Q: What does WC give for ZnSb2 (P-3m1, No. 164) (on the lattice of CdSb2)?
A: The mean density of states in a window of roughly ±0.2 eV centred on EF is 0.440 states/eV per atom and the mean Fermi speed is 8.742 10⁵ m/s.

Task: estimate the rev-vdW-DF2 result for PtNb2Se6 (C2/m, No. 12).
Answer: mean density of states in a window of roughly ±0.2 eV centred on EF 0.551 states/eV per atom